r2SCAN run on Zn4SeS3 [P-43m], F on S's site, an ordered alloy finished: Q_Bader(F), q = +1 = -0.79 e, Q_Bader(F), q = -1 = -0.82 e
r²SCAN-D4/SMD//B3LYP-D4 run on TiF3-NH2 + HO2⁻ in water, Ti-N cleavage with the O-O bond of HO2⁻ preserved (cluster model of the oxidized surface of a nitride of Ti), 3 additional explicit waters, etchant concentration 1 mol/L, via initial coordination of the entering group to the metal (remark: this method missed its lab check; includes the metal's uptake of water; the metal may hold too few waters) finished: Gibbs free energy of the reactant complex relative to the separated reactants at 25 °C = -146.2 kJ mol⁻¹, ΔG_TS1 relative to the sum of the isolated reactants (Ti–O bond making, T = 25 °C) = -116.8 kJ mol⁻¹, intermediate free energy referenced to the free reactants (bond not yet broken, entering group other than water bonded to the metal, 25 °C) = -140.2 kJ mol⁻¹, ΔG‡(TS2) with respect to the separated reactants for Ti–N bond scission at 25 °C = -115.0 kJ mol⁻¹, Gibbs energy ΔG of the post-reactive complex relative to the reactants at infinite separation (25 °C) = -185.0 kJ mol⁻¹
PBEsol ΔSCF on r²SCAN+rVV10 geometries run on F-terminated monoclinic HfO2(001) (7.6 bridging F/nm²), S atom (bonded to H and C, and to Hf of the surface; donating an H bond to O) of intact adsorbed EtSH, θ = 0.95 nm⁻² (remark: not checked against measurements; one of several forms of this termination; the surface is metastable, as it has a lower form) finished: ΔE_B(S 2p3/2) relative to S bound to H and C in C₂H₅SH(g) = -0.10 eV
r2SCAN run on amorphous Ga2O3, Ga atom (neighbours O at 1.85, 1.87, 1.90 and 1.95 Å; nearest metal Ga at 2.85 Å; 2.15 Å from the defect) at an O vacancy (charge +2; the missing O was bonded to 3 Ga; nearest metals Ga at 2.1 Å, Ga at 2.1 Å, Ga at 2.2 Å, Ga at 3.1 Å and Ga at 3.1 Å) (remark: not checked against measurements; a learned potential made the glass; without the cell's charged background, about 0.2 eV higher per unit of positive charge; with the core hole its sign may differ) finished: initial-state contribution to the Ga 1s binding energy shift from the average over Ga atoms in the defect-free film = 0.79 eV, ΔE_B(Ga 1s, initial state) with respect to the same site in the defect-free cell = 0.95 eV
r²SCAN on r²SCAN+rVV10 geometries run on hydroxylated (0001) surface of wurtzite ZnO with 5.6 bridging OH groups per nm², N atom (in C8H24N4Ta; bonded to 2 C and Ta, and to Zn of the surface) of the adsorbed product of the step O-H* + Ta(NMe2)5 → O-Ta(NMe2)4* + HNMe2, θ = 0.92 nm⁻² (remark: the slab has an unscreened polarization field; the product may have lower forms) finished: ground-state partial charge on N from Bader analysis = -1.23 e, Bader charge on core-ionised N, counting the hole's positive charge = -1.18 e, core-hole-induced increase in the adsorbate's Bader electron count (overestimates CT) = 0.24
r²SCAN ΔSCF on r²SCAN+rVV10 geometries run on clean β-Si3N4(10-10) slab, B atom (in BCl2; bonded to 2 Cl, and to N of the surface) of reacted BCl3 (split into BCl2 (on N) and Cl (on Si)), θ = 0.76 nm⁻² (remark: not checked against measurements; other products may be lower; less sure, as electrons probably drifted into a level that the hole pulls down) finished: B 1s chemical shift referenced to the boron atom bonded to 3 Cl in the free BCl3 molecule = -2.27 eV, final-state component ΔE_final of the B 1s shift from B bonded to 3 Cl in BCl3 gas = -1.71 eV
B3LYP-D4/C-PCM run on aqueous-phase oxidation of Ga(OH)2(H2O)-PH2 (a model cluster for GaP) with H2O2 at the Ga-P bond, microsolvated by 3 additional H2O, c(etchant) = 1 mol/L, oxidation in multiple steps (remark: this method missed its lab check; the metal has fewer neighbors than in many solids, so may react far more easily than its film; the metal may hold too few waters; ωB97M-V's barriers on metals are below measured ones) finished: free energy difference at 25 °C between the two points that fix the ωB97M-V barrier (upper minus lower) = 85.0 kJ mol⁻¹
optB88-vdW//rev-vdW-DF2 run on the reaction Ru(chd)(CO)3* → Ru(CO)3* + chd* on Al-terminated RuAl(100) precovered with 22.3 Ru per nm², 1.61 nm² cell, chd: 1,3-cyclohexadiene (remark: the same calculation in rev-vdW-DF2 missed its lab check on clean surfaces' barriers; the barrier may be too high, as the path starts above the reactants' lowest state; the program warned about an electronic state; the search may have missed a lower arrangement of the layer; the clean surface's value is doubtful; it binds differently on the clean surface) finished: transition-state energy relative to that on the clean surface, both referenced to the gas phase = -4.15 eV
HSE06 run on Si vacancy near the nitrided SiO2/4H-SiC interfaces on both polar faces, 3.2 Å into the 4H-SiC from interface 1, the Si face, (0001), of 4H-SiC against nitrided SiO2, at a site bonded to 4 C (remark: one site in one model) finished: total spin magnetization in charge state -1 = 3 μB, minimum C–C distance across the vacancy (q = -1) = 3.30 Å, maximum on-site spin moment from Hirshfeld partitioning, on C, charge state -1 = 0.54 μB
r²SCAN+rVV10 run on (111) surface of germanium with one H atop every top-layer Ge atom, etch step I(g) → I (on the site's own Ge), with none of the surface's bonds parted (the first reaction of I• near the Ge-Ge back bond of (*Ge)3GeI), surface area of 1.25 nm² per cell (remark: its electronic state is in doubt; the product is barely a minimum; without the halogen atom's spin-orbit coupling) finished: reaction ZPE change, ΔZPE_rxn (product minus separated reactants) = 0.00 eV
vdW-DF2 run on O2 on an otherwise clean Ni(100) surface, molecularly adsorbed at 1.04 per nm² (remark: the same calculation in r2SCAN+rVV10 missed its lab check; at best metastable, as a reacted form is lower in r2SCAN+rVV10) finished: E_ads (negative for stable adsorption) = -0.92 eV
binary-encounter-Bethe (BEB) theory on G0W0 levels//ωB97X-D3(BJ) run on gaseous P(NMe2), name: (dimethylamido)phosphorus (remark: not checked against measurements) finished: total EI cross section (50 eV) = 12.3 Å², total EI cross section (70 eV) = 12.6 Å², total EI cross section (100 eV) = 12.0 Å², total EI cross section (200 eV) = 9.20 Å², total EI cross section (500 eV) = 5.26 Å², total EI cross section (1000 eV) = 3.16 Å²